DFT results

According to PBEsol, monoclinic Ga3Al2AsSb4 (No. 8) has a ΔE_f of -0.16 eV per atom.

According to rev-vdW-DF2, Al3InAsSb3 (R3m) (remark: doubtful: it includes the strain energy of another functional's geometry) has a ΔE_f of -0.21 eV per atom.

According to PBEsol+D3(BJ), rock-salt strontium selenide has a ΔE_f of -2.13 eV per atom. Experiment gives it a formation enthalpy of -385.8 kJ/mol (298 K).

At the rev-vdW-DF2 level, gallium antimonide-I shows a ΔE_f of -0.13 eV per atom. Measurements on GaSb (F-43m) find a formation enthalpy of -41.8 kJ/mol (298 K).

At the r2SCAN+SOC level, monoclinic HfNbW4Zr2Si8 (No. 6) (remark: doubtful: it includes the strain energy of another functional's geometry) shows a ΔE_f of -0.34 eV per atom.

At the LDA level, monoclinic SnGeSb4Se8 (No. 12) (remark: doubtful: it includes the strain energy of another functional's geometry) shows a ΔE_f of -0.24 eV per atom.

At the PBEsol level, tetragonal Zr4Ti4N5 (No. 115) shows a ΔE_f of -1.50 eV per atom.

At the PET-OMat-S (machine-learned potential) level, hexagonal FeRu3 (No. 194) shows a ΔE_f of 0.06 eV per atom.

At the PBEsol level, monoclinic TaReSi4 (No. 12) (remark: doubtful: it includes the strain energy of another functional's geometry) shows a ΔE_f of -0.48 eV per atom.

At the MACE-MPA-0 (machine-learned potential) level, a 2D sheet of SnHf2Se6 shows a ΔE_f of -1.00 eV per atom.

At the PBE level, monoclinic InGa3PSb3 (No. 8) (remark: doubtful: it includes the strain energy of another functional's geometry) shows a ΔE_f of -0.13 eV per atom.

At the PBE+D3(BJ) level, a 2D sheet of monoclinic WSeTe (No. 6) (1 layer) shows a ΔE_f of -0.19 eV per atom.

At the MACE-MPA-0+D3(BJ) (machine-learned potential) level, HfSi2GeO8 (P-1) shows a ΔE_f of -2.78 eV per atom.

At the PBEsol level, Y3In2Al2GaN8 (Cm) shows a ΔE_f of -0.84 eV per atom.

At the PBEsol level, rhombohedral ordered Mg0.5Hg0.5Te (No. 160) shows a ΔE_f of -0.47 eV per atom.

According to MACE-MPA-0 (machine-learned potential), hexagonal EuAg5 (No. 191) has a ΔE_f of -0.18 eV per atom.